Calculated properties

r2SCAN+U run on Ba1 Cl2 Cu2 O6 Te2 (space group P2_1) finished: Te 5p PDOS per atom integrated over occupied states = 1.9, centre of gravity of the occupied Te 5p states with respect to the top of the valence band = -4.09 eV, Cl 3p PDOS per atom integrated over occupied states = 5.7, centre of gravity of the occupied Cl 3p states with respect to the top of the valence band = -1.54 eV, O 2p PDOS per atom integrated over occupied states = 5.1, centre of gravity of the occupied O 2p states with respect to the top of the valence band = -2.72 eV
DFT-r2SCAN run on Cu1 Ga5 Ir1 La1 (space group Imm2) finished: La 5d PDOS per atom integrated over occupied states = 2.1, La 5d-band center vs. EF (occupied states) = -2.70 eV, La 4f PDOS per atom integrated over occupied states = 0.2, La 4f-band center vs. EF (occupied states) = -1.54 eV, Ir 5d PDOS per atom integrated over occupied states = 8.1, Ir 5d-band center vs. EF (occupied states) = -3.16 eV
DFT-r2SCAN run on LiMoO2(AsO4) (space group Pna21) finished: Mo 4d PDOS per atom integrated over occupied states = 3.4, centre of gravity of the occupied Mo 4d states with respect to the top of the valence band = -3.92 eV, As 4s PDOS per atom integrated over occupied states = 0.5, centre of gravity of the occupied As 4s states with respect to the top of the valence band = -8.59 eV, As 4p PDOS per atom integrated over occupied states = 1.2, centre of gravity of the occupied As 4p states with respect to the top of the valence band = -4.76 eV
r2SCAN+rVV10 run on C5H17N2NaO11P2 (space group P-1) finished: N 2p PDOS per atom integrated over occupied states = 3.6, centre of gravity of the occupied N 2p states with respect to the top of the valence band = -6.24 eV, H 1s PDOS per atom integrated over occupied states = 0.5, centre of gravity of the occupied H 1s states with respect to the top of the valence band = -6.73 eV
r2SCAN+U run on Au2 Mg1 Mn1 O6 (space group C2/c) finished: Mn 3d PDOS per atom integrated over occupied states = 4.8, centre of gravity of the occupied Mn 3d states with respect to the top of the valence band = -3.89 eV, Au 5d PDOS per atom integrated over occupied states = 8.8, centre of gravity of the occupied Au 5d states with respect to the top of the valence band = -3.94 eV, O 2p PDOS per atom integrated over occupied states = 5.0, centre of gravity of the occupied O 2p states with respect to the top of the valence band = -3.37 eV
r2SCAN+U run on Mg1 O4 Ti2 (space group I4_1/a) finished: Ti 3d PDOS per atom integrated over occupied states = 2.1, centre of gravity of the occupied Ti 3d states with respect to the top of the valence band = -3.41 eV, O 2p PDOS per atom integrated over occupied states = 5.1, centre of gravity of the occupied O 2p states with respect to the top of the valence band = -5.02 eV
DFT-r2SCAN run on Zn2Sn3O8 (space group P63mc) finished: O 2p PDOS per atom integrated over occupied states = 5.1, centre of gravity of the occupied O 2p states with respect to the top of the valence band = -2.45 eV
DFT-r2SCAN run on Zr3Au2Al (space group Fd-3m) finished: Zr 4d PDOS per atom integrated over occupied states = 3.1, Zr 4d-band center vs. EF (occupied states) = -1.74 eV, Au 5d PDOS per atom integrated over occupied states = 9.5, Au 5d-band center vs. EF (occupied states) = -5.59 eV, Al 3p PDOS per atom integrated over occupied states = 2.7, Al 3p-band center vs. EF (occupied states) = -3.24 eV
DFT-r2SCAN run on In2 Pd3 Ti2 (space group R-3m) finished: Ti 3d PDOS per atom integrated over occupied states = 2.7, Ti 3d-band center vs. EF (occupied states) = -2.18 eV, Pd 4d PDOS per atom integrated over occupied states = 9.2, Pd 4d-band center vs. EF (occupied states) = -4.00 eV, In 5s PDOS per atom integrated over occupied states = 1.1, In 5s-band center vs. EF (occupied states) = -6.24 eV
DFT-r2SCAN run on Ca1 La1 Ru2 Si2 (space group P4mm) finished: Si 3p PDOS per atom integrated over occupied states = 2.9, Si 3p-band center vs. EF (occupied states) = -3.22 eV
DFT-r2SCAN run on Rh1 Sb1 Sc1 (space group F-43m) finished: Sb 5p PDOS per atom integrated over occupied states = 3.7, Sb 5p-band center vs. EF (occupied states) = -3.04 eV
DFT-r2SCAN run on C2 Cr3 Ga2 Ta1 (space group P3m1) finished: Ga 4p PDOS per atom integrated over occupied states = 2.2, Ga 4p-band center vs. EF (occupied states) = -3.35 eV, C 2p PDOS per atom integrated over occupied states = 3.3, C 2p-band center vs. EF (occupied states) = -4.69 eV
r2SCAN+rVV10 run on Rb2TiBr2Cl4 (space group I4/mmm) finished: Rb 4p PDOS per atom integrated over occupied states = 6.0, centre of gravity of the occupied Rb 4p states with respect to the top of the valence band = -9.00 eV, Ti 3d PDOS per atom integrated over occupied states = 2.4, Br 4p PDOS per atom integrated over occupied states = 5.5, centre of gravity of the occupied Br 4p states with respect to the top of the valence band = -1.26 eV, Cl 3p PDOS per atom integrated over occupied states = 5.5
DFT-r2SCAN run on C15 ZrFe2 (space group Fd-3m) finished: Zr 4d PDOS per atom integrated over occupied states = 3.2, Zr 4d-band center vs. EF (occupied states) = -2.34 eV, Fe 3d PDOS per atom integrated over occupied states = 6.7, Fe 3d-band center vs. EF (occupied states) = -2.57 eV
r2SCAN+rVV10 run on C22H24CuN6O10 (space group P-1) finished: N 2p PDOS per atom integrated over occupied states = 3.5, centre of gravity of the occupied N 2p states with respect to the top of the valence band = -6.17 eV, H 1s PDOS per atom integrated over occupied states = 0.6, centre of gravity of the occupied H 1s states with respect to the top of the valence band = -6.78 eV, Cu 3d PDOS per atom integrated over occupied states = 9.2, centre of gravity of the occupied Cu 3d states with respect to the top of the valence band = -1.99 eV
DFT-r2SCAN run on C1 O1 Zr6 (space group R32) finished: Zr 4d PDOS per atom integrated over occupied states = 2.9, Zr 4d-band center vs. EF (occupied states) = -1.62 eV, C 2p PDOS per atom integrated over occupied states = 3.3, C 2p-band center vs. EF (occupied states) = -3.18 eV, O 2p PDOS per atom integrated over occupied states = 4.8, O 2p-band center vs. EF (occupied states) = -6.94 eV